Simulation summary

With HSE, we obtain for Mg2Zn3O5 (Pna2_1) a net spin moment of 0.00 μ_B/atom.
Calculations on Li2Ni12As7 (P-6) (face: (0 0 1)) with r2SCAN+rVV10 yield a weighted surface energy of the Wulff shape of 1.28 J/m2, a largest {hkl} Wulff area fraction of 37 %, a Wulff shape flatness of 1, an elongation ratio of the Wulff shape of 1.05, a Wulff crystal sphericity of 0.96 and a formation energy of a 5 nm nanoparticle of -0.244 eV per atom.
Calculations on RbHf4N5 (P-6m2) with r²SCAN yield a calculated energy gap of 0.00 eV.
With r2SCAN+rVV10, we obtain for K6PdI4 (R-3c) a mean atomic volume of 41.5 Å³ per atom.
With HSEsol, we obtain for W2FeOsGe2 (P-4m2) a ΔEf of 0.15 eV per atom.
With r²SCAN, we obtain for AlRuO3 (R32) a G of 139 GPa and a Young's modulus of elasticity of 354 GPa.
With r²SCAN, we obtain for Ti6PbC5 (P6_3/mmc) a density ρ of 6.46 g/cm³, an atomization energy per atom of 6.63 eV per atom and a density of states at the Fermi level of 0.34 per eV per atom.
Calculations on Zn19Hf20N40 (Cm) with r²SCAN yield an incompressibility of 191 GPa.